## SrLa5N6 [C2/m, no. 12]
r2SCAN results
bulk modulus B0: 113 GPa

## ZnIn4Ga5 [C2, no. 5]
r2SCAN results
bulk modulus B0: 50 GPa

## YMgRhAg [F-43m, no. 216]
r2SCAN results
bulk modulus B0: 92 GPa

## AsP3 [Cm, no. 8]
r2SCAN+rVV10 results
bulk modulus B0: 32 GPa

## Tl2Sn2S3 [C2/c]
r2SCAN+rVV10 results
bulk modulus B0: 24 GPa

## Au2Zn2Sn [I4/mmm, no. 139]
r2SCAN results
bulk modulus B0: 94 GPa

## NASICON-type RbZr2(AsO4)3
r2SCAN results
bulk modulus B0: 101 GPa

## La2MgCoAl [P4/mmm, no. 123]
r2SCAN results
bulk modulus B0: 51 GPa

## Zr2IrGa3 [Cm]
r2SCAN results
bulk modulus B0: 142 GPa

## PdZnAl4 [I4_1/amd, no. 141]
r2SCAN results
bulk modulus B0: 101 GPa

## Sc3ZrGa12 [P4/mmm, no. 123]
r2SCAN results
bulk modulus B0: 88 GPa

## Cr4OF11 [P2, no. 3]
r2SCAN+U results
bulk modulus B0: 51 GPa